Calculated properties

Task: estimate the r2SCAN+rVV10 result for P-3m1 MgI2(0001) on Cmcm KCuO2(010), fit 2.
Answer: work of separation 0.131 J/m², shortest distance across 3.44 Å and interface dipole 0.225 eV

Q: What does r2SCAN+rVV10 give for a rhombohedral RhF<sub>3</sub>(01-12)/monoclinic MgV<sub>2</sub>O<sub>6</sub>(001) junction?
A: The work of separation is 1.41 J/m², the shortest distance across is 1.85 Å and the interface dipole is 1.90 eV.